Computed values

GaAl₂PAs₂ [No. 156], -1.2% biaxial strain in the (0001) plane
functional: PET-OMat-S (machine-learned potential)
energy relative to the unstrained structure: 3.391 meV/atom
mean in-plane stress (negative in compression): -2.004 GPa